DFT results

Formula  Symmetry  System  Method  Elastic Debye temperature [K]  expt.
MgCo2O4  Fd-3m  started as I41/amd  MACE-MPA-0 (machine-learned potential)  550.9  -
MnPtSb  F-43m  -  GGA-PBEsol  216.0  -
InGaAlP₃  #25  -  PET-OMat-S (machine-learned potential)  387.4  -
wurtzite CdSe  -  -  GGA-PBE  180.4  Debye temperature = 181 K
B₂PAs  #115  -  GGA-PBEsol  821.1  -
Al₂B₃N₄P  #44  -  MACE-MPA-0+D3(BJ) (machine-learned potential)  956.0  -
ordered HgS₀.₅Se₀.₅  #166  -  GGA-PBE  159.4  -
ordered AlP₀.₅As₀.₅  #31  -  PET-OMat-S+D3(BJ) (machine-learned potential)  442.3  -
AlGa₂As₃  #156  -  GFN1-xTB (tight binding)  288.0  -
NaLiHg  #187  -  RPBE  144.5  -
ordered Sn₀.₂₅Si₀.₇₅  #115  -  GGA-PBE  417.7  -
LuYO₃  #156  -  GGA-PBE  324.4  -